{"formula": "Ru2FeSn", "sg": "Fm-3m", "xc": "DFT (PBEsol)", "energy of formation [eV/atom]": 0.02}
{"formula": "Ba2AlTaO6", "sg": "P4/mmm", "xc": "DFT-LDA", "volume [Å³/atom]": 12.4}
{"formula": "MoCrSi2S2", "sg": "P2/m", "xc": "DFT (PBE)", "remark": "not the ground state", "calculated band gap [eV]": 0.00}
{"formula": "Mn4Fe8GeSi3", "sg": "R3m", "xc": "DFT (PBE)", "volume [Å³/atom]": 11.1}
{"formula": "ZrPt3Se5Te3", "sg": "P3m1", "xc": "DFT-LDA", "calculated band gap [eV]": 0.00}
{"formula": "MgSnF4", "sg": "Pmn21", "xc": "DFT-LDA", "volume [Å³/atom]": 12.0}
{"formula": "zirconium silicate (ZrSiO4)", "sg": "Cmmm", "xc": "DFT (PBE)", "density [g/cm³]": 4.815, "mean distance to the nearest neighbour [Å]": 1.866, "lattice constant a [Å]": 6.413, "lattice constant b [Å]": 6.612, "lattice constant c [Å]": 2.982, "mean distance from the Zr site to its 6 nearest neighbours [Å]": 2.086, "expt.": "ZrSiO4 (zircon (high), I41/amd): density 4.68 g/cm³"}
{"formula": "ordered WSe1.25Te0.75", "sg": "P3m1", "xc": "PBE0@PBE", "calculated band gap [eV]": 1.61}
{"formula": "high tridymite (silica)", "case": "-2% (11-20) biaxial strain", "xc": "DFT (PBE)", "mean in-plane stress, positive in tension [GPa]": -4.321}
{"formula": "Cd3CuSn2O8", "sg": "Pm", "xc": "DFT (PBEsol)", "energy of formation [eV/atom]": -1.27}
{"formula": "SiS2-type beryllium chloride", "case": "+2.4% (001) biaxial strain", "xc": "r2SCAN+D3(BJ)", "mean electron mass [m_e]": 0.66}
{"formula": "Cd3Mg", "sg": "R-3m", "xc": "DFT (PBE)", "density of states within about 0.2 eV of the Fermi level [states/eV per atom]": 0.349, "mean Fermi velocity [10⁵ m/s]": 10.70}